Calculated properties

1. Al5GaSb6 (Cm), (010) facet, 13.2 Å film: DFT (PBE) mean distance to the nearest neighbour 2.686 Å, distance between the film's outermost nuclei 11.59 Å, shortest distance between two atoms 2.666 Å
2. RbAu (Pm-3m), (110) surface, 8.9 Å film: DFT (PBE) mean distance to the nearest neighbour 3.593 Å, distance between the film's outermost nuclei 5.862 Å, shortest distance between two atoms 3.581 Å
3. Li2GaAlO4 (C2/m), (010) facet, 7.1 Å film: DFT (PBEsol) mean distance to the nearest neighbour 1.896 Å, distance between the film's outermost nuclei 5.833 Å, shortest distance between two atoms 1.754 Å
4. CoNiGe2 (Pmn21), (010) surface, 16.0 Å film: DFT (PBE) mean distance to the nearest neighbour 2.355 Å, distance between the film's outermost nuclei 15.20 Å, shortest distance between two atoms 2.331 Å
5. VNiSi (F-43m), (110) facet, 5.7 Å film: DFT (PBEsol) mean distance to the nearest neighbour 2.299 Å, distance between the film's outermost nuclei 3.936 Å, shortest distance between two atoms 2.265 Å
6. C11b Cr2Al (I4/mmm), (110) surface, 6.2 Å film: DFT (PBEsol) (remark: doubtful) mean distance to the nearest neighbour 2.369 Å, distance between the film's outermost nuclei 4.517 Å, shortest distance between two atoms 2.254 Å
7. B2NP (P3m1), (11-20) facet, 5.8 Å film: DFT (PBEsol) mean distance to the nearest neighbour 1.568 Å, distance between the film's outermost nuclei 5.404 Å, shortest distance between two atoms 1.443 Å
8. InN (F-43m), (110) facet, 7.1 Å film: DFT (PBEsol) mean distance to the nearest neighbour 2.098 Å, distance between the film's outermost nuclei 5.380 Å, shortest distance between two atoms 2.057 Å
9. ordered In0.5Ga0.5Sb (P3m1), (11-20) facet, 8.9 Å film: DFT (PBEsol) mean distance to the nearest neighbour 2.682 Å, distance between the film's outermost nuclei 7.540 Å, shortest distance between two atoms 2.616 Å
10. InSbTe3 (R3m), isolated sheet, 3 layers: PBE+D3(BJ) mean distance to the nearest neighbour 2.980 Å, height between the outermost atoms 26.74 Å, mean spacing of the layers 9.818 Å
11. Ta2O5 (Cmmm), (010) surface, 12.9 Å film: DFT-LDA mean distance to the nearest neighbour 1.920 Å, distance between the film's outermost nuclei 10.94 Å, shortest distance between two atoms 1.872 Å
12. rock-salt ScN (Fm-3m), (001) surface, 9.0 Å film: DFT (PBE) mean distance to the nearest neighbour 2.191 Å, distance between the film's outermost nuclei 6.665 Å, shortest distance between two atoms 2.180 Å
13. InSb3Se2Te4 (Pm), sheet, 2 layers: PBE+D3(BJ) mean distance to the nearest neighbour 2.916 Å, height between the outermost atoms 16.93 Å, mean spacing of the layers 9.712 Å
14. Mn2PdNi (P4/mmm), (110) surface, 4.1 Å film: DFT (PBEsol) mean distance to the nearest neighbour 2.455 Å, distance between the film's outermost nuclei 2.123 Å, shortest distance between two atoms 2.393 Å
15. ReRu (R-3m), (10-10) facet, 3.9 Å film: DFT (PBEsol) mean distance to the nearest neighbour 2.496 Å, distance between the film's outermost nuclei 2.709 Å, shortest distance between two atoms 2.472 Å
16. NiSi (Pmmn), (001) facet, 14.0 Å film: DFT (PBEsol) mean distance to the nearest neighbour 2.328 Å, distance between the film's outermost nuclei 12.55 Å, shortest distance between two atoms 2.320 Å